Computed values

The recoil ejection of Hf from the surface of initially bare amorphous HfO2, with O replaced by 2 Cl at 0.8 per nm² (kick along the outward normal to the Hf atom, which has 5 Hf-O and 1 Hf-Cl bonds to the surface and lies 1.50 Å below the highest atom, 1.19 nm² cell at 0 K) was studied in PBEsol on r2SCAN geometries (remark: not checked against measurements; a learned potential made the glass), where its unrelaxed removal energy of neutral Hf (all atoms fixed) equals 24.18 eV.